Computed values

Within HSE, C on Ga's site in Ga3AlP4 [P-43m] (an ordered alloy) (remark: a further charge may be stable; this method missed its lab check) is found to have a highest stable charge of 1 e and a lowest stable charge of -1 e. The Li interstitial (Li(i)) in luzonite Ga3AlAs4 [P-43m] (atomically ordered alloy) was studied in DD-RSH-CAM (remark: a lower state may be missing; this method missed its lab check), where its highest stable charge equals 1 e and its lowest stable charge equals 0.00 e. Sn substituting for P (Sn(P)) in InAlP2 [P-4m2] was studied in HSE (remark: not checked against measurements), where its highest stable charge equals 1 e and its lowest stable charge equals -1 e. Pd substituting for Al (Pd(Al)) in Al4Sb3As [P-43m] (atomically ordered alloy) was studied in DD-RSH-CAM, where its highest stable charge equals 1 e. Interstitial As in rock-salt PbSe [Fm-3m] was studied in HSE (remark: a lower state may be missing; a charge may not be stable; a further charge may be stable; this method missed its lab check), where its highest stable charge equals 3 e. Ca substituting for Zn (Ca(Zn)) in MgZn3Se4 [P-43m] (atomically ordered alloy) was studied in DD-RSH-CAM (remark: a charge may not be stable; a further charge may be stable), where its highest stable charge equals 2 e and its lowest stable charge equals 0.00 e. Within HSE, the Pd interstitial (Pd(i)) in InAl3As4 [P-43m] (atomically ordered alloy) (remark: a lower state may be missing; a charge may not be stable; this method missed its lab check) is found to have a highest stable charge of 1 e and a lowest stable charge of 0.00 e. Within r²SCAN with HSE06 band edges, Mo substituting for Ga (Mo(Ga)) in Ga7AlAs8 [F-43m] (alloy with ordered site occupancy, 4a crystallographic site with 4 adjacent arsenic atoms, 2.46 Å away on average) is found to have a highest stable charge of 1 e and a lowest stable charge of -1 e. Within r²SCAN with HSE06 band edges, Gd substituting for Ba (Gd(Ba)) in tetragonal perovskite barium titanium oxide (remark: the perfect host is probably unstable at 0 K; a further charge may be stable; this method missed its lab check) is found to have a highest stable charge of 1 e and a lowest stable charge of 0.00 e. K substituting for Zr (K(Zr)) in HZO (HfZrO4) [P-1] (atomically ordered alloy) was studied in DD-RSH-CAM (remark: a further charge may be stable), where its highest stable charge equals 1 e and its lowest stable charge equals -3 e. Cd substituting for Ge (Cd(Ge)) in Ge4SeS3 [P-1] (alloy with ordered site occupancy, 2i crystallographic site with 3 adjacent sulfur atoms, 2.44 Å away on average) was studied in HSE (remark: a further charge may be stable), where its highest stable charge equals 0.00 e and its lowest stable charge equals -2 e. Within HSE, F substituting for O (F(O)) in MgZnO2 [Pmc21] (ordered alloy structure, 2a position with a local environment of 2 Mg and 2 Zn, site–neighbour distances averaging 1.98 Å) (remark: this method missed its lab check) is found to have a highest stable charge of 1 e and a lowest stable charge of 0.00 e. Within DD-RSH-CAM, Hf on Pb's site in PbZrO3 [Pbam] (on the 4g site with 4 O neighbours at a mean 2.50 Å) (remark: a further charge may be stable) is found to have a highest stable charge of 2 e and a lowest stable charge of -1 e. Within r²SCAN with HSE06 band edges, Nb substituting for Al (Nb(Al)) in InAl7N8 [Cm] (alloy with ordered site occupancy, 4b crystallographic site with 4 adjacent nitrogen atoms, 1.90 Å away on average) is found to have a highest stable charge of 2 e and a lowest stable charge of 0.00 e.